orthorhombic TaNb2N3 in No. 71
functional: DFT-r2SCAN
lattice constant a: 3.111 Å
lattice constant b: 4.401 Å
lattice constant c: 9.431 Å
density: 10.52 g/cm³
mean distance to the nearest neighbour: 2.174 Å
shortest distance from Ta to its first shell of neighbours: 2.141 Å